Calculated properties

single Zn adatom on Si(100)-(2×1), with one OH and one H on each dimer, and every OH on the same side of the row / r2SCAN+rVV10 (remark: this method missed its lab check on metal adatoms) / adsorption energy from the free atom, in one structure with a surface group's bond to H opened -1.008 eV
(0001)-oriented beta-Si3N4 with surface concentrations of 6.0 NH2/nm2 and 6.0 NH/nm2, reaction N-Ti(NH2)2(NMe2)* + NH3 → N-Ti(NH2)3* + HNMe2 (co-reactant's ligand exchange; following N-H* + Ti(NMe2)4 → N-Ti(NMe2)3* + HNMe2 and then N-Ti(NMe2)3* + NH3 → N-Ti(NH2)(NMe2)2* + HNMe2 and then N-Ti(NH2)(NMe2)2* + NH3 → N-Ti(NH2)2(NMe2)* + HNMe2; the grafted Ti is bonded to one NH of the surface), 1.50 nm² cell / transition-state theory on HSE06-D3(BJ)//r2SCAN+rVV10 with a ωB97M-V cluster correction (remark: r2SCAN+rVV10 missed its lab check on barriers) / decadic logarithm of the rate of passage over the barrier (s⁻¹ per empty site) starting from gas at 1 Torr and 100 °C -5.0 / decadic logarithm of the rate of passage over the barrier (s⁻¹ per empty site) starting from gas at 1 Torr and 200 °C -3.5 / decadic logarithm of the rate of passage over the barrier (s⁻¹ per empty site) starting from gas at 1 Torr and 300 °C -2.5 / decadic logarithm of the rate of passage over the barrier (s⁻¹ per empty site) starting from gas at 1 Torr and 400 °C -1.7 / log10 of the first-order rate constant in s⁻¹ for barrier crossing from the adsorbed state at 100 °C 0.3 / log10 of the first-order rate constant in s⁻¹ for barrier crossing from the adsorbed state at 200 °C 3.0